orthorhombic CuPdSr(101) (Pnma, orthorhombic); DFT (r2SCAN); surface energy: 0.63 J m⁻²